DFT results

With r2SCAN, we obtain for monoclinic rhodium bismuth antimonide Rh2BiSb (space group P2_1/c, #14) an electrons per atom (filled shells, Sb 5s) of 1.6, a band centre from the Fermi level (filled shells, Sb 5s) of -10.21 eV, an electrons per atom (filled shells, Sb 5p) of 3.1 and a band centre from the Fermi level (filled shells, Sb 5p) of -4.08 eV.

With r2SCAN+U+rVV10, we obtain for monoclinic cesium cadmium manganese chloride CsCdMnCl5 (space group C2/c, #15) an energy above hull of 73 meV/atom and a density of 3.33 g/cm³.

Calculations on orthorhombic calcium ruthenium iridium boride Ca2Ru3Ir2B4 (space group Fmmm, #69) with r2SCAN yield a reflectance (450 nm) of 37 %, a reflectance (550 nm) of 37 %, a reflectance (633 nm) of 47 % and a reflectance (650 nm) of 49 %.

With r2SCAN+U, we obtain for CaMnTi(PO4)3 (space group Cc) an electrons per atom (filled shells, Mn 3d) of 4.8, a band centre from the valence band top (filled shells, Mn 3d) of -3.89 eV, an electrons per atom (filled shells, Ti 3d) of 1.9, a band centre from the valence band top (filled shells, Ti 3d) of -5.11 eV, an electrons per atom (filled shells, P 3p) of 1.0 and a band centre from the valence band top (filled shells, P 3p) of -6.21 eV.

With r2SCAN, we obtain for tetragonal V5W2Al intermetallic (space group I4/mmm, #139) a unscreened plasma energy of free electrons of 4.60 eV, a least unscreened plasma energy over polarisations of 4.52 eV, a lowest plasmon of 21.90 eV, a plasmonic quality −ε1/ε2 at 633 nm of 0.11, a sunlight absorbed by an opaque piece of 38 % and a daylight through a 10 nm film of 21 %.

Calculations on hexagonal Zr5Pb3Sn intermetallic (space group P6_3/mcm, #193) with r2SCAN yield a reflectance (450 nm) of 47 %, a reflectance (550 nm) of 45 %, a reflectance (633 nm) of 51 % and a reflectance (650 nm) of 52 %.

With r2SCAN, we obtain for tetragonal iron copper germanide FeCuGe (space group P4/nmm, #129) a field gradient Vzz (Ge) of -6.66 ×10²¹ V/m², a field gradient's asymmetry (Ge) of 0.00, a quadrupole coupling size (Ge) of 31.6 MHz and a highest NQR line (Ge) of 5.26 MHz.

With r2SCAN, we obtain for rhombohedral rubidium americium oxide Rb6AmO6 (space group R-3, #148) an electron density of states mass of 10 m_e, an effective density of conduction states at 300 K of 8e+20 per cm³, a distance to the next conduction band of its spin of 0.73 eV, a distance to the conduction bottom of the other spin of 1.36 eV, a hole mass of 10 m_e and a hole density of states mass of 8.7 m_e.